Simulation summary

LaTa3O9 (lanthanum tantalum oxide) (#62) / r2SCAN with spin–orbit coupling / valence spin splitting 0.00 meV / valence spin splitting coefficient α 0.00 eV Å / conduction spin splitting 0.00 meV / conduction spin splitting coefficient α 0.00 eV Å